Simulation summary

crystal & symmetry & system & method & remark & result \\
\hline
ordered PdGa0.25Al0.75 & #146 & neutral interstitial nitrogen, 32-atom cell, μi = μi(pure element) & DFT-HSE06 & doubtful: it includes the strain energy of another functional's geometry & formation energy 2.37 eV \\
Sc4SbBi3 & P2/c & (010) surface, 8.3 Å film & r2SCAN+SOC & - & mean density of states in a window of roughly ±0.2 eV centred on EF 0.357 states/eV per atom \\
Cu2Cr3TaS8 & #10 & - & DFT-r2SCAN & not the ground state & mean density of states in a window of roughly ±0.4 eV centred on EF 0.132 states/eV per atom; spin polarisation in the vicinity of the Fermi level 14.46 %; maximum spin magnetic moment on a single atom 2.920 Bohr magnetons \\
ordered Si0.5Ge0.25Sn0.25 & #44 & - & HSE12s & - & mean density of states in a window of roughly ±0.4 eV centred on EF 0.021 states/eV per atom \\
Zr2RuPd & P4/mmm & Ag substituting for Ru, 1 in 8 & DFT-r2SCAN & - & unit-cell edge length a 3.266 angstrom; cell parameter along the c axis 6.793 angstrom; avg. dopant–NN distance (8 neighbors) 2.906 angstrom; change in cell volume per atom 0.943 % \\
Fe5CoNi4 & #83 & - & SevenNet-l3i5 (machine-learned potential) & doubtful: it relaxed to a cell whose proportions differ from the given one's by over 8% & heat of formation -0.09 eV per atom \\
AmCl3 (americium trichloride) & #176 & (0001) surface, 8.2 Å thick film & HSE03 & doubtful & computed bandgap 1.92 eV \\
Co3Si & P63/mmc & Ag substituting for Si, 1 in 6 & DFT-HSE06 & doubtful: it includes the strain energy of another functional's geometry & ΔE_sub -8.18 eV \\
wolframite indium orthoniobate & - & silver-for-indium substitution, 1 of 4 replaced & MS2 & - & net spin magnetic moment per cell 2 Bohr magnetons; maximum spin magnetic moment on a single atom 0.777 Bohr magnetons \\
TaPt8 & #139 & (110) surface, 11.8 Å thick film & DFT-r2SCAN & - & surface energy γ 1.86 J/m^2 \\
Sc3N2 & P-3m1 & neutral Sc vacancy (3-fold site), 35-atom cell, Sc-rich & DFT-HSE06 & doubtful: it includes the strain energy of another functional's geometry & formation energy 2.94 eV \\
V5Mo4 & #139 & (110) surface, 12.9 Å thick film & optPBE-vdW & doubtful: it includes the strain energy of another functional's geometry & surface energy γ 2.72 J/m^2 \\
Cu2Te2O5Cl2 & P-4 & S substituting for Cl, 25% S & mBJ & not the ground state & net spin magnetic moment per cell 2.999 Bohr magnetons; maximum spin magnetic moment on a single atom 0.742 Bohr magnetons \\
CuCd2GaS4 & Cm & (010) surface, 3.9 Å film & DFT-HSE06 & - & computed bandgap 2.68 eV \\
MgNi3F8 & R-3m & sheet, 1 layer & rev-vdW-DF2 & - & maximum spin magnetic moment on a single atom 1.663 Bohr magnetons \\
Cs2AlF5 (dicesium pentafluoroaluminate) & #123 & gallium-for-aluminum substitution, 1 of 4 replaced & DFT-HSE06 & doubtful: it includes the strain energy of another functional's geometry & ΔE_sub 3.57 eV \\